Calculated properties

## NbWCo10 (P312)
SevenNet-0 (machine-learned potential) results
shear modulus (Hill average): 64.40 GPa
Young's modulus (Hill average): 175.9 GPa
elastic constant C11: 318.2 GPa
elastic constant C12: 208.8 GPa
elastic constant C13: 143.0 GPa
elastic constant C33: 339.9 GPa

## Mn4CoRh7Al4 (P-43m)
SevenNet-0 (machine-learned potential) results
shear modulus (Hill average): 49.70 GPa
Young's modulus (Hill average): 138.0 GPa
elastic constant C11: 240.4 GPa
elastic constant C12: 187.6 GPa
elastic constant C44: 75.79 GPa
Poisson's ratio (Hill average): 0.388

## CrTiTaC3 (Imm2)
SevenNet-0 (machine-learned potential) results
shear modulus (Hill average): 121.1 GPa
Young's modulus (Hill average): 315.8 GPa
Poisson's ratio (Hill average): 0.304
longitudinal speed of sound in a polycrystal: 7.058 km/s
transverse speed of sound in a polycrystal: 3.745 km/s
elastic Debye temperature: 575.3 K

## GaAl3P3As (P3m1)
PBEsol results
shear modulus (Hill average): 44.04 GPa
Young's modulus (Hill average): 112.1 GPa
elastic constant C11: 147.1 GPa
elastic constant C12: 55.91 GPa
elastic constant C13: 41.01 GPa

## PrSeCl (P4/nmm)
SevenNet-0 (machine-learned potential) results
shear modulus (Hill average): 20.99 GPa
Young's modulus (Hill average): 56.60 GPa
elastic constant C11: 83.38 GPa
elastic constant C12: 50.42 GPa
elastic constant C13: 45.30 GPa
elastic constant C33: 114.6 GPa

## Ca6MoW3O18 (R3)
MACE-MPA-0 (machine-learned potential) results
shear modulus (Hill average): 28.29 GPa
Young's modulus (Hill average): 75.19 GPa
elastic constant C11: 128.9 GPa
elastic constant C12: 61.64 GPa
elastic constant C13: 51.94 GPa
elastic constant C33: 87.41 GPa

## WZn7 (Fm-3m)
PET-OMAD-S (machine-learned potential) results
shear modulus (Hill average): 45.19 GPa
Young's modulus (Hill average): 120.0 GPa
elastic constant C11: 156.8 GPa
elastic constant C12: 95.27 GPa
elastic constant C44: 58.46 GPa
Poisson's ratio (Hill average): 0.327

## Co4AgRu5 (P4/mmm)
PET-OMat-S (machine-learned potential) results
shear modulus (Hill average): 95.77 GPa
Young's modulus (Hill average): 249.2 GPa
elastic constant C11: 358.2 GPa
elastic constant C12: 109.0 GPa
elastic constant C13: 167.9 GPa
elastic constant C33: 276.1 GPa